DFT results

Q: What does r²SCAN+rVV10 give for TaOAt2 (C2/m)?
A: The calculated least direct gap is 1.03 eV, the calculated band gap with spin-orbit coupling is 0.71 eV and the calculated least direct gap with spin-orbit coupling is 0.83 eV.

Task: estimate the DFT-r2SCAN result for LaCu2Al2 (I4/mmm).
Answer: wavelength (dip in reflectance) 540 nm and reflectance (dip in reflectance) 43 %

Task: estimate the DFT-r2SCAN result for Ni₅Si₃ (I4cm).
Answer: plasma frequency 2.46 eV, rms Fermi velocity 3.09 ×10⁵ m/s, resistivity times mean free path 27.1 ×10⁻¹⁶ Ω m², lowest plasma frequency 1.63 eV, highest plasma frequency 3.59 eV and resistivity times mean free path along best axis 14.0 ×10⁻¹⁶ Ω m²

Task: estimate the DFT-r2SCAN result for Ta2Cr4C3As3 (C2/c).
Answer: largest spin moment within a sphere 2.21 μB and best other order less best altermagnet -35 meV per magnetic atom

Task: estimate the DFT-r2SCAN result for LaPtP (P63/mmc).
Answer: electrons per atom (filled shells, P 3p) 3.7 and band centre from the Fermi level (filled shells, P 3p) -3.80 eV

Task: estimate the DFT-HSE06 result for RbTl3Br6 (P21/c).
Answer: calculated band gap 2.28 eV

Q: What does r²SCAN+U give for Li3Cr2TiO6 (P-1)?
A: The calculated least direct gap is 1.38 eV.

Task: estimate the DFT-r2SCAN result for ordered ScTe₀.₅S₀.₅ (R3m).
Answer: sunlight absorbed by an opaque piece 53 %, daylight through a 10 nm film 44 %, width of hyperbolic range 0.00 eV and mean interband ε2 from 800 to 2500 nm 32